First-principles data

| formula | symmetry | case | theory | N(E) within ~0.4 eV of E<sub>F</sub> [states/eV per atom] |
|---|---|---|---|---|
| ZrCuGa | Pnma | Fe replacing Cu (Fe<sub>Cu</sub>), 1-in-8 replacement | r²SCAN | 0.602 |
| La<sub>8</sub>Ga<sub>2</sub>Si | P-1 | - | GGA-PBEsol | 1.062 |